Calculations on Bi₂Sn₃Sb₆ [#160] with DFT (PBEsol) yield a D(E) averaged from about 0.4 eV below to about 0.4 eV above E_F of 0.403 states/eV per atom, an isotropic shear modulus μ (Hill approximation) of 24.49 GPa, an isotropic Young's modulus in the Voigt–Reuss–Hill (VRH) scheme of 62.47 GPa, a c11 of 82.04 GPa, a c12 of 22.29 GPa and a c13 of 37.45 GPa.

Calculations on ordered CdS₀.₇₅Te₀.₂₅ [#8] with DFT (PBEsol) yield an incompressibility of 54 GPa.